SbAs3Se6 (space group Pmc21) was studied in SOGGA (remark: doubtful: it includes the strain energy of another functional's geometry), where its formation energy per atom equals -0.1 eV atom⁻¹.